## SnSi3O8 (C2), +2% biaxial strain in the (001) plane
DFT (PBE) results
me*: 0.83 m0

## Sn4S5Se3 (P3m1, No. 156), (0001) in-plane biaxial strain of +3%
PBE+D3(BJ) results
me*: 0.34 m0

## PbTi2GeO6 (P4mm, No. 99)
LAK results
remark: doubtful
me*: 1.34 m0

## LiBiV4O12 (P-1, No. 2), at p = 2.5 GPa
LAK results
remark: doubtful
me*: 2.95 m0